Calculated properties

r2SCAN-L predicts that trigonal Sn2GeSi5 (space group P3m1, no. 156) has a density of states within about 0.2 eV of the Fermi level of 0.052 states/eV per atom.

rSCAN gives TiLi2 (space group P6/mmm) (on the lattice of TiAg2) a density of states within about 0.2 eV of the Fermi level of 0.801 states/eV per atom and a mean Fermi velocity of 2.944 10⁵ m/s.

AM05 gives TaAg (space group P4/mmm) a density of states within about 0.2 eV of the Fermi level of 0.911 states/eV per atom and a mean Fermi velocity of 5.576 10⁵ m/s.

LDA+SOC predicts that TiAg (space group Pmma) (-2.4% biaxial strain in the (010) plane) has a density of states within about 0.2 eV of the Fermi level of 1.320 states/eV per atom, a largest spin moment on one atom of 0.589 μB and a largest orbital moment on one atom, in size of 0.006 μB.

OFR2 gives tetragonal PtRhB2 (space group I-4m2, no. 119) (at 4.5 GPa) a density of states within about 0.2 eV of the Fermi level of 0.474 states/eV per atom and a mean Fermi velocity of 4.799 10⁵ m/s.

LDA gives fluorite-type CoSi2 (space group Fm-3m, no. 225) a density of states within about 0.2 eV of the Fermi level of 0.335 states/eV per atom and a mean Fermi velocity of 7.648 10⁵ m/s.

LDA gives Hf2SSe2Te (space group P3m1) a density of states within about 0.2 eV of the Fermi level of 0.232 states/eV per atom.

PBEsol predicts that rhombohedral LiCO3 (space group R-3c, no. 167) has a density of states within about 0.2 eV of the Fermi level of 0.588 states/eV per atom.

vdW-DF3-opt1 gives orthorhombic MgZrCo (space group Cmcm, no. 63) (at 9 GPa) a density of states within about 0.2 eV of the Fermi level of 0.677 states/eV per atom.

r2SCAN+SOC predicts that cubic IrAg7 (space group Fm-3m, no. 225) (under biaxial strain of +1.5% in the (001) plane) has a density of states within about 0.2 eV of the Fermi level of 0.402 states/eV per atom, an energy relative to the unstrained cell of 2.147 meV/atom and a mean in-plane stress, positive in tension of 1.278 GPa.

optB86b-vdW gives Ta3Nb4 (space group I4/mmm) a density of states within about 0.2 eV of the Fermi level of 1.521 states/eV per atom.

HSEsol predicts that infinite-layer LaNiO2 (under biaxial strain of -0.8% in the (001) plane) has a density of states within about 0.2 eV of the Fermi level of 0.078 states/eV per atom, a spin polarisation near the Fermi level of 67.71 % and a largest spin moment on one atom of 0.958 μB.